DFT results

β-BiCsS$_2$ (P2$_1$/c), neutral cesium vacancy, relative to the pure elements, supercell of 32 atoms by MACE-MPA-0+D3(BJ) (machine-learned potential) → E$_f$ 2.9 eV
GaBa$_2$Si$_3$ (Fmmm), neutral gallium vacancy, relative to the pure elements, supercell of 24 atoms by DFT-HSE06 (remark: doubtful: it includes the strain energy of another functional's geometry) → E$_f$ 0.7 eV
AlZn$_3$Sr$_3$ (P-1), neutral antisite zinc on the strontium sublattice (7-fold site), relative to the pure elements, supercell of 28 atoms by PET-OMat-S (machine-learned potential) → E$_f$ 0.8 eV
Na3B20 (Cmmm), neutral B vacancy (site 4 of 6), 46-atom cell, B-rich by DFT (LDA) (remark: doubtful: it includes the strain energy of another functional's geometry) → E$_f$ 3.5 eV
Ni$_4$PtZr (F-43m), neutral antisite nickel on the platinum sublattice, relative to the pure elements, supercell of 24 atoms by DFT-r2SCAN → E$_f$ 1.3 eV
PtAg$_3$F$_7$ (Cm), neutral fluorine vacancy (site 2 of 5), relative to the pure elements, supercell of 33 atoms by DFT-PBEsol → E$_f$ 3.2 eV
TiSc$_4$As$_5$ (I4/m), neutral arsenic vacancy (next to 5 Sc and 1 Ti), relative to the pure elements, supercell of 40 atoms by r2SCAN+rVV10 → E$_f$ 3.5 eV
Al$_2$Ga$_4$PAs$_5$ (Pm), neutral copper interstitial, relative to the pure elements, supercell of 24 atoms by DFT-HSE06 (remark: doubtful: it includes the strain energy of another functional's geometry) → E$_f$ 2.2 eV
In8P3As5 (R3m), neutral P-on-In antisite (site 2 of 8), 48-atom cell, from the pure elements by DFT-r2SCAN → E$_f$ 2.6 eV
AlIn$_7$Sb$_8$ (Amm2), neutral antisite aluminum on the indium sublattice (site 2 of 4), relative to the pure elements, supercell of 32 atoms by vdW-DF2 (remark: doubtful: it includes the strain energy of another functional's geometry) → E$_f$ -0.9 eV
Al$_3$GaLa (I4mm), neutral antisite lanthanum on the aluminum sublattice (4-fold site), relative to the pure elements, supercell of 45 atoms by DFT-r2SCAN → E$_f$ 1.7 eV
Al$_3$RhIr$_2$Zr$_3$ (P31m), neutral antisite aluminum on the iridium sublattice, relative to the pure elements, supercell of 27 atoms by DFT-HSE06 (remark: doubtful: it includes the strain energy of another functional's geometry) → E$_f$ 1.4 eV